Q: What does HSE06 with spin–orbit coupling give for the ZnSTe (Te content 31.25%)/MgSTe (Te content 6.25%) interface (substrate: GaAs(001))?
A: The CBO (MgS0.9375Te0.0625 − ZnS0.6875Te0.3125) is 0.430 eV, the VBO (ZnS0.6875Te0.3125 − MgS0.9375Te0.0625) is 1.167 eV, the calculated E_g(ZnS0.6875Te0.3125) is 2.033 eV and the calculated E_g(MgS0.9375Te0.0625) is 3.631 eV.

Task: estimate the HSE06 with spin–orbit coupling result for the ZnMgSe (Zn content 87.5%)/MgS interface (substrate: GaAs(110)).
Answer: CBO (MgS − Zn0.875Mg0.125Se) 0.586 eV, VBO (Zn0.875Mg0.125Se − MgS) 1.521 eV, calculated E_g(Zn0.875Mg0.125Se) 2.425 eV and calculated E_g(MgS) 4.532 eV

Q: What does a dielectric-dependent hybrid with spin–orbit coupling give for YInO3/BaTiO3 on La0.5Y0.5Al0.25In0.75O3(001) (remark: this method failed a lab check: barrier for electrons)?
A: The CBO (BaTiO3 − YInO3) is -1.685 eV.

Q: What does a dielectric-dependent hybrid with spin–orbit coupling give for the PbTiO3/AgSbO3 interface (substrate: SrTiO3(001)) (remark: this method failed a lab check: barrier for electrons)?
A: The CBO (AgSbO3 − PbTiO3) is -1.916 eV.

Task: estimate the HSE06 with spin–orbit coupling result for the HgZnTe (Hg content 18.75%)/Zn0.25Cd0.75Se0.6875Te0.3125 interface (substrate: Hg0.1875Zn0.8125Te(001)).
Answer: CBO (Zn0.25Cd0.75Se0.6875Te0.3125 − Hg0.1875Zn0.8125Te) -0.661 eV, VBO (Hg0.1875Zn0.8125Te − Zn0.25Cd0.75Se0.6875Te0.3125) 0.455 eV, calculated E_g(Hg0.1875Zn0.8125Te) 1.444 eV and calculated E_g(Zn0.25Cd0.75Se0.6875Te0.3125) 1.238 eV

Q: What does HSE06 with spin–orbit coupling give for the Hg0.5625Cd0.3125Mg0.125S0.375Se0.625/MgSe interface (substrate: InP(001))?
A: The CBO (MgSe − Hg0.5625Cd0.3125Mg0.125S0.375Se0.625) is 1.789 eV, the VBO (Hg0.5625Cd0.3125Mg0.125S0.375Se0.625 − MgSe) is 0.922 eV, the calculated E_g(Hg0.5625Cd0.3125Mg0.125S0.375Se0.625) is 0.813 eV and the calculated E_g(MgSe) is 3.524 eV.

Task: estimate the a dielectric-dependent hybrid with spin–orbit coupling result for the CaHfO3/BiAl0.5Y0.5O3 interface (substrate: CaHfO3(001)) (remark: this method failed a lab check: barrier for electrons).
Answer: CBO (BiAl0.5Y0.5O3 − CaHfO3) -2.129 eV

Q: What does HSE06 with spin–orbit coupling give for the Zn0.875Cd0.125S0.125Se0.875/AlGaAs (Al content 56.25%) interface (substrate: GaAs(110)) (remark: this method failed a lab check: barrier for electrons)?
A: The CBO (Al0.5625Ga0.4375As − Zn0.875Cd0.125S0.125Se0.875) is 0.430 eV.

Q: What does HSE06 with spin–orbit coupling give for In0.5625Al0.4375P/AlAs on GaAs(001)?
A: The CBO (AlAs − In0.5625Al0.4375P) is -0.093 eV, the VBO (In0.5625Al0.4375P − AlAs) is -0.139 eV, the calculated E_g(In0.5625Al0.4375P) is 2.203 eV and the calculated E_g(AlAs) is 1.971 eV.

Task: estimate the HSE06 with spin–orbit coupling result for the Al0.875Ga0.125As0.8125P0.1875/AlGaAs (Al content 87.5%) interface (substrate: GaAs(001)).
Answer: CBO (Al0.875Ga0.125As − Al0.875Ga0.125As0.8125P0.1875) 0.088 eV, VBO (Al0.875Ga0.125As0.8125P0.1875 − Al0.875Ga0.125As) -0.072 eV, calculated E_g(Al0.875Ga0.125As0.8125P0.1875) 1.949 eV and calculated E_g(Al0.875Ga0.125As) 1.965 eV

Task: estimate the a dielectric-dependent hybrid with spin–orbit coupling result for the SrSnO3/SrHfO3 interface (substrate: LaInO3(001)) (remark: this method failed a lab check: barrier for electrons).
Answer: CBO (SrHfO3 − SrSnO3) 2.532 eV

Task: estimate the HSE06 with spin–orbit coupling result for the HgMgS (Hg content 25%)/HgMgS (Hg content 12.5%) interface (substrate: GaAs(001)).
Answer: CBO (Hg0.125Mg0.875S − Hg0.25Mg0.75S) 0.308 eV, VBO (Hg0.25Mg0.75S − Hg0.125Mg0.875S) 0.227 eV, calculated E_g(Hg0.25Mg0.75S) 2.880 eV and calculated E_g(Hg0.125Mg0.875S) 3.415 eV

Q: What does HSE06 with spin–orbit coupling give for the CdMgTe (Cd content 56.25%)/InSb interface (substrate: InSb(110)) (remark: this method failed a lab check: barrier for electrons)?
A: The CBO (InSb − Cd0.5625Mg0.4375Te) is -0.803 eV.

Task: estimate the HSE06 with spin–orbit coupling result for AlAs0.9375P0.0625/Al0.5Ga0.5As on GaAs(001).
Answer: CBO (Al0.5Ga0.5As − AlAs0.9375P0.0625) 0.294 eV, VBO (AlAs0.9375P0.0625 − Al0.5Ga0.5As) -0.324 eV, calculated E_g(AlAs0.9375P0.0625) 1.987 eV and calculated E_g(Al0.5Ga0.5As) 1.956 eV

Q: What does a dielectric-dependent hybrid with spin–orbit coupling give for the β-Ga2O3/β-Al0.25In0.5Ga1.25O3 interface (substrate: β-Al0.25In0.25Ga1.5O3(010))?
A: The CBO (β-Al0.25In0.5Ga1.25O3 − β-Ga2O3) is -0.244 eV, the calculated E_g(β-Ga2O3) is 4.925 eV and the calculated E_g(β-Al0.25In0.5Ga1.25O3) is 4.570 eV.

Task: estimate the HSE06 with spin–orbit coupling result for In0.125Ga0.875As0.75Sb0.25/MgS0.5625Te0.4375 on InP(110) (remark: this method failed a lab check: barrier for electrons).
Answer: CBO (MgS0.5625Te0.4375 − In0.125Ga0.875As0.75Sb0.25) 1.030 eV

Task: estimate the HSE06 with spin–orbit coupling result for the AlAsP (P content 43.75%)/AlGaAs (Al content 56.25%) interface (substrate: GaAs(001)).
Answer: CBO (Al0.5625Ga0.4375As − AlAs0.5625P0.4375) 0.450 eV, VBO (AlAs0.5625P0.4375 − Al0.5625Ga0.4375As) -0.408 eV, calculated E_g(AlAs0.5625P0.4375) 1.914 eV and calculated E_g(Al0.5625Ga0.4375As) 1.956 eV

Q: What does HSE06 with spin–orbit coupling give for the AlAsSb (Sb content 87.5%)/In0.0625Al0.875Ga0.0625Sb interface (substrate: Al0.75Ga0.25Sb(001))?
A: The CBO (In0.0625Al0.875Ga0.0625Sb − AlAs0.125Sb0.875) is 0.101 eV, the VBO (AlAs0.125Sb0.875 − In0.0625Al0.875Ga0.0625Sb) is -0.107 eV, the calculated E_g(AlAs0.125Sb0.875) is 1.443 eV and the calculated E_g(In0.0625Al0.875Ga0.0625Sb) is 1.437 eV.

Q: What does HSE06 with spin–orbit coupling give for Al0.8125Ga0.1875As0.375Sb0.625/InAs0.8125Sb0.1875 on GaSb(001)?
A: The CBO (InAs0.8125Sb0.1875 − Al0.8125Ga0.1875As0.375Sb0.625) is -1.093 eV, the VBO (Al0.8125Ga0.1875As0.375Sb0.625 − InAs0.8125Sb0.1875) is -0.067 eV, the calculated E_g(Al0.8125Ga0.1875As0.375Sb0.625) is 1.271 eV and the calculated E_g(InAs0.8125Sb0.1875) is 0.111 eV.

Q: What does HSE06 with spin–orbit coupling give for CdTe/Zn0.0625Mg0.9375Te on CdTe(001)?
A: The CBO (Zn0.0625Mg0.9375Te − CdTe) is 0.936 eV, the VBO (CdTe − Zn0.0625Mg0.9375Te) is 0.608 eV, the calculated E_g(CdTe) is 1.266 eV and the calculated E_g(Zn0.0625Mg0.9375Te) is 2.811 eV.

Task: estimate the a dielectric-dependent hybrid with spin–orbit coupling result for the Ba0.5Pb0.5TiO3/YAl0.25In0.75O3 interface (substrate: KTaO3(001)) (remark: this method failed a lab check: barrier for electrons).
Answer: CBO (YAl0.25In0.75O3 − Ba0.5Pb0.5TiO3) 1.925 eV

Q: What does HSE06 with spin–orbit coupling give for AlAs0.0625Sb0.9375/GaSb on AlAs0.0625Sb0.9375(001)?
A: The CBO (GaSb − AlAs0.0625Sb0.9375) is -0.464 eV, the VBO (AlAs0.0625Sb0.9375 − GaSb) is -0.518 eV, the calculated E_g(AlAs0.0625Sb0.9375) is 1.524 eV and the calculated E_g(GaSb) is 0.542 eV.

Task: estimate the HSE06 with spin–orbit coupling result for the AlGaAs (Al content 50%)/AlAsP (P content 12.5%) interface (substrate: GaP0.75Sb0.25(001)).
Answer: CBO (AlAs0.875P0.125 − Al0.5Ga0.5As) -0.311 eV, VBO (Al0.5Ga0.5As − AlAs0.875P0.125) 0.365 eV, calculated E_g(Al0.5Ga0.5As) 1.878 eV and calculated E_g(AlAs0.875P0.125) 1.933 eV

Task: estimate the a dielectric-dependent hybrid with spin–orbit coupling result for the β-(Al0.375Ga0.625)2O3/β-(Al0.125Ga0.875)2O3 interface (substrate: β-Ga2O3(010)).
Answer: CBO (β-(Al0.125Ga0.875)2O3 − β-(Al0.375Ga0.625)2O3) -0.523 eV, calculated E_g(β-(Al0.375Ga0.625)2O3) 5.781 eV and calculated E_g(β-(Al0.125Ga0.875)2O3) 5.240 eV